First-principles data

SCAN gives Ag2BLi6 [No. 225] (lattice fixed to that of Pd6Ag2B) a density of states within about 0.2 eV of the Fermi level of 0.382 states/eV per atom.

LDA gives ordered ScW0.5Mo0.5 [No. 99] a density of states within about 0.2 eV of the Fermi level of 0.764 states/eV per atom and a mean Fermi velocity of 3.475 10⁵ m/s.

rev-vdW-DF2 predicts that Ag3RuY4 [No. 123] has a density of states within about 0.2 eV of the Fermi level of 0.756 states/eV per atom.

r²SCAN gives AgScZn2 [No. 225] a density of states within about 0.2 eV of the Fermi level of 0.354 states/eV per atom, a mean Fermi velocity of 6.249 10⁵ m/s, a Drude plasma energy (mean over directions) of 4.877 eV and a resistivity times mean free path, ρλ (mean over directions) of 14.01 10⁻¹⁶ Ω m².